Computed values

DFT-PBEsol gives AgGaSTe in I212121 a mean electron effective mass of 0.08 electron masses.